zinc-blende SiGe | DFT (PBE) | GH: 55.41 GPa | Young's modulus (Voigt–Reuss–Hill average): 133.3 GPa | ν_VRH: 0.203 | polycrystalline longitudinal sound velocity: 6.270 km/s | vt (polycrystal): 3.827 km/s | elastic-constant Debye temperature TD: 448.4 K
TaNbN [P3m1] | DFT (PBEsol) | enthalpy of formation: -0.97 eV/atom
Mo2WNbS8 [Pmm2, orthorhombic] | r²SCAN+rVV10 | average DOS within approximately ±0.4 eV of the Fermi level: 0.219 states/eV per atom
SnZr3GeC3 [R3m, rhombohedral] | DFT (PBE) | average DOS within approximately ±0.4 eV of the Fermi level: 0.286 states/eV per atom
Mo, (1 1 1)-oriented surface, 5.4-Å-thick slab | DFT (PBEsol) | surface energy: 3.43 J m⁻²; vs observed: Mo (bcc, Im-3m): mean surface energy 2.2 J/m²
TiWSe4 [P-6m2, hexagonal], neutral vacant Se site (Va(Se)) (next to 3 W), cell size N_atoms = 24 | rev-vdW-DF2 | mean outward NN displacement Δr around the defect: -0.063 Å | displacement d_max of the most displaced host atom: 0.076 Å
SnPb3O4 [Pm, monoclinic], ultrathin sheet, N = 2 layers | vdW-DF-C09 (remark: doubtful) | electron affinity: 3.25 eV
alpha-ZrSi [Pnma, orthorhombic], (0 1 0)-oriented surface, 3.8-Å-thick slab | DFT (PBEsol) | surface energy: 2.11 J m⁻²
ZnMgO2 [Cm, monoclinic], (0 1 0)-oriented surface, 8.2-Å-thick slab | rigid-ion Morse (force field) | surface energy: 1.27 J m⁻²
Cd2SeTe [P3m1, trigonal], Sb at the Se position (Sb(Se)), 1 out of 9 | PET-OMAD-S+D3(BJ) (machine-learned potential) | energy of substitution: 1.67 eV
Al4Sr [I4/mmm, tetragonal], (1 0 0)-oriented surface, 8.8-Å-thick slab | DFT (PBEsol) | surface energy: 0.91 J m⁻²
LuF3 [P-3m1, trigonal], (10-10)-oriented surface, 10.1-Å-thick slab | DFT (PBE) | electron affinity: 2.20 eV
W5Ge4Si6 [P1, triclinic], Sb at the Ge position (Sb(Ge)) (site 4 of 4), 1 out of 8 | DFT (PBEsol) | energy of substitution: 1.64 eV
NbTa2Si6 [C222, orthorhombic], neutral vacant Nb site (Va(Nb)), cell size N_atoms = 36 | DFT (PBEsol) | average DOS within approximately ±0.4 eV of the Fermi level: 0.304 states/eV per atom
Ga2Hf [I41/amd, tetragonal], (0 0 1)-oriented surface, 18.9-Å-thick slab | PET-OMAD-S (machine-learned potential) | surface energy: 1.36 J m⁻²
RuCoGeSi [P21], (100) surface, 13.9 Å film | DFT (PBEsol) | mean nearest-neighbour (NN) spacing: 2.356 Å | slab thickness between the outermost nuclei: 12.26 Å | shortest interatomic contact: 2.308 Å